DFT results

Cs₆SBr [C2/m] | r²SCAN | r2SCAN plasma frequency: 1.92 eV | 300 K resistivity of 8-nm-wide square nanowires calculated with the r²SCAN functional: 69.5 μΩ-cm | phonon-limited resistivity at 77 K from the Ziman formula (r2SCAN): 9.60 μΩ-cm | electron transport lifetime τ_tr at 300 K (Drude model, r2SCAN): 33.0 fs | phonon-limited (1/ρ)(dρ/dT) at T = 300 K from r2SCAN: 0.337 % per K | resistivity anisotropy ρ_max/ρ_min: 2.80